yttrium(III) carbonate (space group #199), La_Y center | DD-RSH-CAM | transition level above valence band (0/-2) 8.95 eV | transition level below conduction band (0/-2) 1.50 eV | transition level above valence band (-2/-3) 9.13 eV | transition level below conduction band (-2/-3) 1.32 eV | transition level above valence band (-3/-4) 10.06 eV | transition level below conduction band (-3/-4) 0.39 eV
monoclinic hafnia (space group #14), La_Hf-S_O complex | hybrid DFT (HSE06) (remark: the host may rearrange around La_Hf–S_O(+7); La_Hf–S_O(+7) may not be converged; La_Hf–S_O(+5) may not be converged; the host may rearrange around La_Hf–S_O(+5); a level of La_Hf–S_O may be missing) | transition level above valence band (+7/+5) 0.23 eV | transition level below conduction band (+7/+5) 5.46 eV
ordered GaAs0.25P0.75 (space group #215), O_As center | r2SCAN with HSE06 band edges (remark: further charges may be stable) | transition level above valence band (+1/-1) 1.29 eV | transition level below conduction band (+1/-1) 0.65 eV
F7SnY (space group #14), V_F center, 4e (0.48, 0.23, 0.36) | hybrid DFT (HSE06) | transition level above valence band (+1/0) 5.13 eV | transition level below conduction band (+1/0) 2.54 eV | transition level above valence band (0/-1) 5.30 eV | transition level below conduction band (0/-1) 2.37 eV
ordered GeTe0.75Se0.25 (space group #160), Ni_Ge center, site multiplicity 9, Wyckoff letter b, coordinates 0.16, 0.84, 0.33 | r2SCAN+rVV10 with HSE06 band edges | transition level above valence band (0/-2) 0.20 eV | transition level below conduction band (0/-2) 0.29 eV
HgZnS2 (space group Pmn21), Li on Zn's site | hybrid DFT (HSE06) | transition level above valence band (0/-1) 0.03 eV | transition level below conduction band (0/-1) 1.46 eV
wurtzite AlN (space group P63mc), N vacancy | PBE0 (remark: at or just beyond a band edge in HSE06) | transition level above valence band (-2/-3) 6.25 eV | transition level below conduction band (-2/-3) 0.08 eV
wurtzite cadmium telluride (space group #186), V_Te center | hybrid DFT (HSE06) | transition level above valence band (+2/0) 0.99 eV | transition level below conduction band (+2/0) 0.62 eV
Ge2SiAs3 (space group C2/m), O on As's site, site 4i at 0.34 0 0.33 | r2SCAN+rVV10 with HSE06 band edges | transition level above valence band (+1/0) 0.17 eV | transition level below conduction band (+1/0) 0.93 eV | transition level above valence band (0/-1) 0.44 eV | transition level below conduction band (0/-1) 0.66 eV
CaCuP (space group P63/mmc), Cu vacancy | hybrid DFT (HSE06) | transition level above valence band (0/-1) 0.01 eV | transition level below conduction band (0/-1) 0.40 eV
beta-GaSe (space group P63/mmc), Br on Se's site | hybrid DFT (HSE06) | transition level above valence band (+1/0) 1.36 eV | transition level below conduction band (+1/0) 0.52 eV | transition level above valence band (0/-1) 1.45 eV | transition level below conduction band (0/-1) 0.43 eV
trirutile zinc antimonate, Zn_i center | r2SCAN with HSE06 band edges (remark: further charges may be stable) | transition level above valence band (+2/+1) 2.67 eV | transition level below conduction band (+2/+1) 0.10 eV | transition level above valence band (+1/0) 2.74 eV | transition level below conduction band (+1/0) 0.02 eV
wurtzite zinc sulphide (space group #186), Cl_S center | r2SCAN with HSE06 band edges | transition level above valence band (+1/-1) 3.24 eV | transition level below conduction band (+1/-1) 0.19 eV
As4Ga2MgSn (space group #121), Ga_Sn center | r2SCAN+rVV10 with HSE06 band edges | transition level above valence band (0/-1) 0.03 eV | transition level below conduction band (0/-1) 1.14 eV
alpha-quartz silicon dioxide (space group #154), Hf_Si-Cu_i complex | DFT (r2SCAN) | transition level above valence band (+2/+1) 0.59 eV
Ca2ZrTiSi2O10 (space group P-1), interstitial H | r2SCAN with HSE06 band edges (remark: further charges may be stable) | transition level above valence band (+1/0) 3.78 eV | transition level below conduction band (+1/0) 1.24 eV